DFT results

- AgN₂Nb (space group R3̄m): G₀W₀@r2SCAN lifetime of electrons 15 eV above the conduction bottom by G0W0 0.58 fs